First-principles data

Formula	Symmetry	System	Functional	Result
Mg2Sc	P63/mmc	-	DFT (PBEsol)	density of states within about 0.2 eV of the Fermi energy 1.104 states/eV per atom
SbVAs2F2	P-6m2	(0001) biaxial strain, ε = -4.5%	r2SCAN meta-GGA	density of states within about 0.2 eV of the Fermi energy 0.423 states/eV per atom
intermetallic Au2In	I4/mmm	-	rev-vdW-DF2	density of states within about 0.2 eV of the Fermi energy 0.340 states/eV per atom
TaMoSe2Te2	P-6m2	+2.4% axial strain in the [1-100] direction	optB88-vdW	density of states within about 0.2 eV of the Fermi energy 0.587 states/eV per atom; strain energy Es 5.137 meV atom⁻¹; stress along the uniaxial loading direction (positive for tension) 2.709 GPa